First-principles data

InNi2Ta (space group Fm-3m) by DFT (PBEsol) => average DOS within approximately ±0.2 eV of the Fermi level 0.574 states/eV per atom, mean Fermi velocity ⟨v_F⟩ 3.607 10⁵ m/s, arithmetic mean of the Voigt and Reuss shear moduli 60.31 GPa, aggregate Young's modulus Y (VRH) 164.1 GPa, C11 234.7 GPa, C12 176.9 GPa
Ta2C (space group R-3m) by AM05 => average DOS within approximately ±0.2 eV of the Fermi level 0.608 states/eV per atom, mean Fermi velocity ⟨v_F⟩ 3.876 10⁵ m/s
MoZr2S6 (space group C2/m) by rVV10 => average DOS within approximately ±0.2 eV of the Fermi level 0.448 states/eV per atom, spin polarisation of the electronic states near the Fermi level 56.69 %, maximum atom-resolved spin moment 1.032 Bohr magnetons
Al2Pd5La (space group I4/mmm) by PBEsol+SOC => average DOS within approximately ±0.2 eV of the Fermi level 0.307 states/eV per atom
CuNb2CS2 (space group P3m1) by DFT-LDA => average DOS within approximately ±0.2 eV of the Fermi level 0.279 states/eV per atom
FeRuSrB2 (space group I-4m2) by DFT-LDA => average DOS within approximately ±0.2 eV of the Fermi level 0.690 states/eV per atom, spin polarisation of the electronic states near the Fermi level -20.73 %, maximum atom-resolved spin moment 1.113 Bohr magnetons
CuIrMg4 (space group I422), P = 5 GPa by AM05 => average DOS within approximately ±0.2 eV of the Fermi level 0.222 states/eV per atom
Mo2TiNb (space group Imm2), lattice fixed to that of NbWMo2 by BEEF-vdW => average DOS within approximately ±0.2 eV of the Fermi level 0.951 states/eV per atom, mean Fermi velocity ⟨v_F⟩ 3.975 10⁵ m/s
MoN (space group P63/mmc), (10-10) in-plane biaxial strain of +2.4%, no out-of-plane cell relaxation by LAK => average DOS within approximately ±0.2 eV of the Fermi level 0.368 states/eV per atom
Hf2Ti2CN (space group Pm) by r2SCAN meta-GGA => average DOS within approximately ±0.2 eV of the Fermi level 0.491 states/eV per atom, intraband plasma frequency ω_p (isotropic average) 3.880 eV, (ρλ)_avg over directions 13.69 10⁻¹⁶ Ω m²
AuGeAs (space group P3m1) by DFT (PBEsol) => average DOS within approximately ±0.2 eV of the Fermi level 0.432 states/eV per atom, mean Fermi velocity ⟨v_F⟩ 10.12 10⁵ m/s
GaCoHfMg (space group F-43m) by r2SCAN meta-GGA (remark: doubtful: a missing or small moment may come from starting with too little spin, or none) => average DOS within approximately ±0.2 eV of the Fermi level 0.564 states/eV per atom, mean Fermi velocity ⟨v_F⟩ 2.912 10⁵ m/s